Task: estimate the HSE06 result for an O vacancy near the interface of amorphous HfO2 on amorphous Al2O3 (1.7 Å into the amorphous HfO2 from interface 2, at a site bonded to 1 Al + 2 Hf) (remark: one site in one model; the glass itself may hold the carrier; not converged with the cell's size; this method missed its lab check; includes rebonding).
Answer: vertical level above valence band of amorphous HfO2 (charge 0 to -1) 5.66 eV, relaxation energy after the vertical transition (charge 0 to -1) 0.81 eV, vertical level above valence band of amorphous HfO2 (charge -1 to 0) 3.64 eV, relaxation energy after the vertical transition (charge -1 to 0) 1.21 eV and mass-weighted displacement ΔQ between the charge states (0/-1) 7.0 amu^½ Å

Q: What does HSE06 give for Ti_Hf near the a-HfO2/a-SiO2 interface (interface 2, depth 0.4 Å into a-HfO2, 7 oxygen neighbors) (remark: one site in one model; the glass itself may hold the carrier; includes a wider rearrangement of the stack; not converged with the cell's size; this method missed its lab check; includes rebonding)?
A: The vertical level above valence band of amorphous HfO2 (charge -3 to -4) is 6.13 eV, the relaxation energy after the vertical transition (charge -3 to -4) is 0.93 eV, the vertical level above valence band of amorphous HfO2 (charge -4 to -3) is 4.12 eV, the relaxation energy after the vertical transition (charge -4 to -3) is 1.09 eV and the mass-weighted displacement ΔQ between the charge states (-3/-4) is 3.1 amu^½ Å.